First-principles data

* NiVO4 in #13, at 1.5 GPa: r2SCAN meta-GGA maximum first-shell O–neighbour separation r_max 2.012 Å, volume change -0.716 %
* Ba3ZrTi2O9 in Pmm2: r2SCAN meta-GGA maximum first-shell O–neighbour separation r_max 2.139 Å
* HfGeN2O in #9, -1% biaxial strain in the (001) plane: HSE06 hybrid DFT maximum first-shell O–neighbour separation r_max 1.915 Å, (001) out-of-plane strain 0.918 %
* ordered Ba0.25Sr0.75O2 in #25: r2SCAN meta-GGA maximum first-shell O–neighbour separation r_max 1.515 Å
* C13H12Cl2N2OZn in #2, at 2 GPa: HSE06+D3 maximum first-shell O–neighbour separation r_max 1.424 Å, volume change -11.54 %
* SrV10O15 in Cmce, +2% uniaxial strain along [010]: DFT (PBEsol) maximum first-shell O–neighbour separation r_max 2.185 Å, mean lateral strain ε_lat -0.782 %
* La4CuO7 in #12, -1.6% uniaxial strain along [100]: r2SCAN meta-GGA maximum first-shell O–neighbour separation r_max 2.512 Å, mean lateral strain ε_lat 0.668 %
* PdO2F in #20, -1.5% biaxial strain in the (010) plane: r2SCAN meta-GGA maximum first-shell O–neighbour separation r_max 1.319 Å, (010) out-of-plane strain 0.736 %